Compound & Case & Theory & Remark & 0 K thermochemical limit for the reaction [eV] \\
\hline
gas-phase dissociative electron attachment e⁻ + Ga(CH2Ph)Cl2 → GaCl2⁻ + CH2Ph & - & ωB97M-V//ωB97X-D3(BJ) & not checked against measurements & -0.45 \\
the gas-phase dissociative electron attachment e⁻ + Mg(SiH3)2 → Mg(SiH3)⁻ + SiH3 & - & r2SCAN-D4//ωB97X-D3(BJ) & not checked against measurements & 1.19 \\
the gas-phase dissociative electron attachment e⁻ + SiF2(NCO) → SiF(NCO) + F⁻ & - & r2SCAN-D4//ωB97X-D3(BJ) & not checked against measurements & 1.63 \\
gas-phase ion-pair dissociation e⁻ + WCl$_{3}$Br → WCl$_{2}$Br⁺ + Cl⁻ + e⁻ & - & PBE0-D3(BJ)//ωB97X-D3(BJ) & not checked against measurements; a ground state's spin is unsure & 8.47 \\
reaction ZrCl$_{3}$I(g) + e⁻ → ZrCl$_{2}$I⁻(g) + Cl(g) & - & PBE0-D3(BJ)//ωB97X-D3(BJ) & not checked against measurements; a ground state's spin is unsure & 3.28 \\
the gas-phase ion-pair formation e⁻ + InMe2Et → InMe2⁺ + C2H5⁻ + e⁻ & - & ωB97M-V//ωB97X-D3(BJ) & not checked against measurements & 8.55 \\
the gas-phase dissociative ionization e⁻ + MoMeF5 → MoMeF4⁺ + F + 2 e⁻ & - & r2SCAN-D4//ωB97X-D3(BJ) & not checked against measurements; a ground state's spin is unsure & 12.61 \\
the gas-phase dissociative electron attachment e⁻ + HfMeCl3 → HfMeCl2⁻ + Cl & - & B2GP-PLYP-D3(BJ)//ωB97X-D3(BJ) & not checked against measurements & 4.39 \\
gas-phase dissociative ionization e⁻ + AlMe3(thf) → AlMe2(thf)⁺ + CH3 + 2 e⁻ & thf: tetrahydrofuran & PBE0-D3(BJ)//ωB97X-D3(BJ) & not checked against measurements & 8.06 \\
gas-phase dissociative ionization e⁻ + AlMe(dmae) → Al(dmae) + CH3⁺ + 2 e⁻ & dmae: 2-dimethylaminoethoxo & PBE0-D3(BJ)//ωB97X-D3(BJ) & not checked against measurements & 11.87 \\
gas-phase dissociative electron attachment e⁻ + FeCp(NH2) → FeCp⁻ + NH2 & - & r2SCAN-D4//ωB97X-D3(BJ) & not checked against measurements & 2.71 \\
gas-phase dissociative electron attachment e⁻ + 4-MeOC6H4NH2 → C7H7O⁻ (SMILES COc1cc[c]cc1) + NH2 & parent molecule: 4-methoxyaniline & B2GP-PLYP-D3(BJ)//ωB97X-D3(BJ) & not checked against measurements & 3.34 \\
gas-phase dissociative electron attachment e⁻ + AlCpCl → AlCl⁻ + Cp & - & PBE0-D3(BJ)//ωB97X-D3(BJ) & not checked against measurements & 1.47 \\
reaction SnFBr$_{3}$(g) + e⁻ → SnFBr$_{2}$⁻(g) + Br(g) & - & CCSD(T)//ωB97X-D3(BJ) & not checked against measurements & -1.07 \\
reaction SnH(NH$_{2}$)(g) + e⁻ → Sn(NH$_{2}$)⁻(g) + H(g) & - & PBE0-D3(BJ)//ωB97X-D3(BJ) & not checked against measurements & 1.98 \\
the gas-phase ion-pair formation e⁻ + ZrCp → Zr⁺ + Cp⁻ + e⁻ & - & PBE0-D3(BJ)//ωB97X-D3(BJ) & not checked against measurements; a ground state's spin is unsure; an atom's spin-orbit lowering may be too small & 9.03 \\